Computed values

Compound; Symmetry; Functional; Remark; Result
R-3m La2GeI2(0001) on Fddd Sc2S3(001); -; r2SCAN+rVV10 with HSE06 band edges; -; "valence-band offset (La2GeI2 minus Sc2S3) 0.601 eV; conduction-band offset (La2GeI2 minus Sc2S3) -0.695 eV"
ZnWO4(010) (P2/c)/SnO2(100) (P4_2/mnm) interface; -; r2SCAN+rVV10; -; "interfacial work of separation 0.609 J/m2; shortest interatomic distance across the interface 1.97 Å; interface dipole -0.976 eV"
In(101) (I4/mmm)/V6C5(0001) (P3_112) interface; -; r2SCAN+rVV10; -; "interfacial work of separation 2.17 J/m2; shortest interatomic distance across the interface 2.30 Å; contact potential difference -1.48 eV"
CaHfO3/KNbO3 on KNbO3(001); -; a dielectric-dependent hybrid+SOC; this method failed a lab check: barrier for electrons; conduction-band offset (KNbO3 minus CaHfO3) -3.32 eV
Ag2O3(010) (Fdd2)/WSe2(0001) (P6_3/mmc); -; r2SCAN+rVV10 with HSE06 band edges; -; "valence-band offset (Ag2O3 minus WSe2) -0.906 eV; conduction-band offset (Ag2O3 minus WSe2) -0.621 eV"
K2Te(111) (Fm-3m)/Tl2PtCl6(111) (Fm-3m) interface; -; r2SCAN+rVV10; -; "interfacial work of separation 0.330 J/m2; shortest interatomic distance across the interface 3.13 Å; interface dipole -1.59 eV"
double-layer CdSeO3(H2O); -; r2SCAN+rVV10; -; "work of adhesion 0.242 J/m2; in-plane interlayer spring constant per unit area (k∥) 19.7 GPa/nm; vdW gap between facing atomic planes 2.29 Å"
Pm-3m Ca3BiN(100) on Pnma Mg2SiO4(010); -; r2SCAN+rVV10; -; "interfacial work of separation 1.93 J/m2; shortest interatomic distance across the interface 2.14 Å; interface dipole -1.20 eV"
Rh on InP(001); -; r2SCAN; -; interface energy per unit area -0.930 J/m2
Al(100) (Fm-3m)/NbRu(111) (P4/mmm) interface, coincidence cell 4; -; r2SCAN+rVV10; -; "interfacial work of separation 4.32 J/m2; shortest interatomic distance across the interface 2.41 Å; contact potential difference -0.118 eV"
MgB2(10-10) (P6/mmm)/Na2HgO2(001) (I4/mmm) interface, coincidence cell 4; -; r2SCAN+rVV10; this method failed a lab check: work of separation; interfacial work of separation 1.99 J/m2
GdSb(100) (Fm-3m)/RuAl(100) (Pm-3m) interface; -; r2SCAN+rVV10; -; "interfacial work of separation 3.07 J/m2; shortest interatomic distance across the interface 2.56 Å; contact potential difference -0.324 eV"
1L-MoSeS/1L-ZrSeS; -; r2SCAN+rVV10; -; "interlayer adhesion energy 15.4 meV/Å²; van der Waals gap 3.35 Å; interface dipole -0.0117 eV"
BaAg5(11-21) (P6/mmm)/HfSe3(10-1) (P2_1/m) interface; -; r2SCAN+rVV10; -; "shortest interatomic distance across the interface 2.51 Å; interface dipole -2.05 eV"
ZrGe(110) (Pnma)/TaN(100) (Fm-3m) interface; -; r2SCAN+rVV10; -; "interfacial work of separation 2.01 J/m2; shortest interatomic distance across the interface 2.17 Å; contact potential difference 0.678 eV"
AlNZr3; Cmcm, orthorhombic; r2SCAN; -; formation energy from the elements -1.09 eV atom⁻¹